BeCu2SiSe4 (No. 25) by DFT-PBEsol (remark: doubtful: it relaxed to a cell whose proportions differ from the given one's by over 8%) => computed VBM–CBM gap 0.0 eV
In3Ga5P7Sb (No. 6) by DFT-HSE06 => computed VBM–CBM gap 0.3 eV
Ba2Sc2O5 (No. 123), at 6 GPa by revPBE0 => computed VBM–CBM gap 3.9 eV
Cd3ZnS3Se (No. 123) by DFT-HSE06 => computed VBM–CBM gap 0.0 eV
W2N3Cl3 (Pm) by DFT-HSE06 => computed VBM–CBM gap 1.3 eV
2H-molybdenum ditelluride (No. 194) by DFT-HSE06 => computed VBM–CBM gap 1.2 eV [measured: band gap 1.0 eV (2H, bulk, indirect)]
WPBi (I4/mmm) by DFT-HSE06 => computed VBM–CBM gap 0.0 eV
AlB3P4 (No. 160) by DFT (LDA) => computed VBM–CBM gap 0.0 eV
RbLiH2Br2Cl2 (No. 5), -1.2% uniaxial strain along [010] by TASK => computed VBM–CBM gap 7.4 eV
FePd2Ni (No. 10), at 8 GPa by WC => computed VBM–CBM gap 0.0 eV
SrNbPO2 (P4/mmm) by DFT-HSE06 => computed VBM–CBM gap 0.0 eV
CaPt2Au4 (No. 139), +2.4% uniaxial strain along [110] by DFT (LDA) => computed VBM–CBM gap 0.0 eV